Calculated properties

diamond cubic elemental silicon, pair made of substitutional Te and substitutional Ge, charge +1, spin 1/2, about C3v symmetry, nucleus: Si with 4 Si at 2.35 to 2.36 Å, 3.61 Å from the atom with the most spin, mean of 3 alike by DD-PBE0 on HSE06 geometries (remark: probably depends on the cell's size; sensitive to the k-mesh; the isotropic part lacks core polarization) -> Fermi-contact hyperfine coupling a for silicon-29 -5.13 MHz, axial spin-dipolar term b of the ²⁹Si A-tensor (A∥ = a_iso + 2b) 0.21 MHz
amorphous Ga-Zn mixed oxide with a molar Ga-to-Zn ratio of 1:5, O atom (bonded to 1 Ga and 3 Zn at 1.83 to 2.34 Å), quenched sample no. 4, free of defects by HSE06 on r2SCAN geometries (remark: such values missed their lab check; a learned potential made the glass) -> ¹⁷O quadrupole coupling C_Q (eQV_zz/h) 3.50 MHz